DFT results

crystal, space group, case, theory, remark, ionization potential (IP) [eV]
CO₂(100) slab, "P4₂/mnm, tetragonal", "terminated by O over C, from the bulk band edges", r2SCAN+rVV10, -, 9.28
S₄Y₂Zn(100) slab, "Pnma, orthorhombic", "terminated by Y over 2 S, from the bulk band edges", HSE06 hybrid DFT, -, 7.07
Ba2Nd2Cu2Ti2O11, P4/mmm, "(101) surface, ending in half a plane of Nd over CuO2, from the bulk band edges", r2SCAN meta-GGA, 4f levels left out, 4.27
Au₃Bi₄La₃(110) slab, "I-43d, cubic", "terminated by half a plane of Bi over LaAu, from the bulk band edges", r2SCAN+rVV10, -, 4.51
C₁₂H₁₀Cl₃N₂Sb(1-11) slab, "P-1, triclinic", "terminated by H (out of CH₂) over HCl, H, H, half a plane of C₄H₂, C₂Cl, CH (out of CH₂) and C, from the bulk band edges", HSE06 hybrid DFT, -, 5.98
Cs₂Fe(SO₄)₂·6H₂O(010) slab, "P2₁/c, monoclinic", "terminated by O over OH, from the bulk band edges", r2SCAN+U, -, 5.09
tetragonal Ba₂MgO₇Si₂(001) slab, -, "terminated by 2 Ba over 2 O, from the bulk band edges", r2SCAN meta-GGA, -, 3.32
Cu2BeSiSe4, I-42m, "(101) surface, ending in half a plane of Be over Se, from the bulk band edges", r2SCAN meta-GGA, -, 5.24
CrFeMgO₄(001) slab, "Imma, orthorhombic", "terminated by half a plane of Mg over Cr₂O₄, from the bulk band edges", HSE06 hybrid DFT, -, 5.85
Cd₃SeTe₂(010) slab, "Cc, monoclinic", "terminated by Cd₂TeSe over Cd₂TeSe, from the bulk band edges", HSE06 hybrid DFT, -, 5.89
Ba₂BiO₄(10-1) slab, "P1, triclinic", "terminated by half a plane of BiO₂ over Ba, from the bulk band edges", HSE06 hybrid DFT, -, 3.32
half-Heusler BiPdY(111) slab, -, "terminated by Y over Pd, from the bulk band edges", r2SCAN meta-GGA, -, 2.99
K3Zn2F7, I4/mmm, "(101) surface, ending in half a plane of F over ZnF, F and K, from the bulk band edges", r2SCAN meta-GGA, -, 6.59
Cu₂MgSe₄Si(105) slab, "I-42m, tetragonal", "terminated by Se over Cu, Si, Se and Se, from the bulk band edges", HSE06 hybrid DFT, -, 5.66
NiO₃Se(110) slab, "Pnma, orthorhombic", "terminated by half a plane of Se₂O₂ over O, from the bulk band edges", r2SCAN+U, -, 6.87
AgO₃P(001) slab, "P2₁/c, monoclinic", "terminated by Ag over O, from the bulk band edges", HSE06 hybrid DFT, -, 7.91